DFT results

r2SCAN+SOC gives BaLaZn$_3$In in P3m1 a formation energy from the elements of -0.42 eV atom⁻¹.
HSE predicts that Y$_4$AsSbBi$_2$ in P2/m has a formation energy from the elements of -1.35 eV atom⁻¹.